1. dangling O bond (O bonded to only one Hf) near the amorphous HfO2/single-layer WSe2 interface, within non-crystalline HfO2, 1.3 Å from interface no. 1: HSE06+D3(BJ) (remark: one site in one model; this method missed its lab check) transition level above valence band of monolayer WSe2 (+1/-1) 0.15 eV